orthorhombic LaLuO$_{3}$, at 4 GPa
functional: DFT-PBEsol
ΔH relative to R-3c: -52.29 meV atom⁻¹